CsAgAu2S2 (C2/m) / DFT (r2SCAN) / formation enthalpy -0.6 eV atom⁻¹
Os2NbAl (Fm-3m) / DFT (r2SCAN) / formation enthalpy -0.6 eV atom⁻¹
GdYAl4 (F-43m) / DFT (r2SCAN) / mass per unit volume 4.82 g cm⁻³ / signed distance to the hull of all other phases (positive above) 3 meV/atom / atomisation energy per atom 4.32 eV atom⁻¹ / density of states at the Fermi level 0.40 per eV per atom
Zn3H2Cl4 (Fdd2) / DFT (r2SCAN) / volume per atom 24 Å3/atom